Calculated properties

Crystal; Symmetry; Theory; Remark; Enthalpy of formation [eV atom⁻¹]
monoclinic Pt4AgPdGe2; Cm, No. 8; PET-OMAD-S (machine-learned potential); -; -0.29
tetragonal La3PbN2; I4/mmm, No. 139; WC; doubtful: it includes the strain energy of another functional's geometry; -1.24
tetragonal LiHg2GaTe4; I-42m, No. 121; TM; doubtful: it includes the strain energy of another functional's geometry; -0.33
orthorhombic Ta5Sn; Cmmm, No. 65; GGA-PBEsol; -; -0.04
Ga3Al4As4Sb3; R3m; GGA-PBEsol; -; -0.25
rhombohedral BaTiP2; R-3m, No. 166; HSE; -; -1.06
Mn3Ni2IrSi6; C2/m; AM05; doubtful: it includes the strain energy of another functional's geometry; -0.55
orthorhombic Mn2IrCo2AuAl2; Imma, No. 74; SevenNet-l3i5 (machine-learned potential); doubtful: it relaxed to a cell whose proportions differ from the given one's by over 8%; -0.30
orthorhombic FeCoPCl; Pmm2, No. 25; PET-OMat-S (machine-learned potential); doubtful: it includes the strain energy of another functional's geometry; -0.17
monoclinic SnSSe; P2, No. 3; SOGGA; doubtful: it includes the strain energy of another functional's geometry; -0.26
orthorhombic In2GaP3; Immm, No. 71; PET-MAD-S 1.6 (machine-learned potential); -; -0.05
cubic BaSrAgAs; F-43m, No. 216; HSE; -; -0.78
cubic BaSrHgGe; P-43m, No. 215; r²SCAN; -; -0.57
LiAg2Cl3; Cmmm; MACE-MPA-0+D3(BJ) (machine-learned potential); -; -1.02
Hg2SnSiP4; I-4; MS2; doubtful: it includes the strain energy of another functional's geometry; 0.00
orthorhombic CP2OSe2; P212121, No. 19; r²SCAN+D3(BJ); -; 0.46
In6GaP6Sb; R3m; GGA-PBEsol; -; -0.16
tetragonal HfPd6Sn; P4/mmm, No. 123; PET-OMat-S (machine-learned potential); -; -0.71
orthorhombic Ta2W6NbCr; Amm2, No. 38; GGA-PBEsol; -; -0.02
monoclinic K4Au4SnSi; C2, No. 5; MS-PBEl; doubtful: it includes the strain energy of another functional's geometry; -0.24
tetragonal Ta5W4Ni; P4/mmm, No. 123; r²SCAN; -; -0.09
rhombohedral SrPdAs2O6; R3m, No. 160; HSE; doubtful: it includes the strain energy of another functional's geometry; -1.20
hexagonal ScNiGa; P-62m, No. 189; SevenNet-l3i5 (machine-learned potential); -; -0.66
HfCr2C2; R-3m; RPA@r²SCAN; doubtful: it includes the strain energy of another functional's geometry; -0.27
triclinic BaLuCr2O6; P1, No. 1; PBE+U; -; -2.82
trigonal Ta3Nb2WC6; P3m1, No. 156; PET-OMat-S (machine-learned potential); -; -0.45
tetragonal HfZnPd6; P4/mmm, No. 123; PET-OMat-S (machine-learned potential); -; -0.62
monoclinic TaWPtS6; Cm, No. 8; rev-vdW-DF2; -; -0.76
Mn5Ni; P4/mmm; GGA-PBEsol; doubtful; 0.01
tetragonal Zr4CoNi3Ge4; I-42m, No. 121; r²SCAN; -; -0.76
tetragonal PtIn2; I4/mcm, No. 140; SCAN+rVV10; -; -0.50
tetragonal Nb5Mn4Cu; P4/mmm, No. 123; GGA-PBEsol; -; -0.08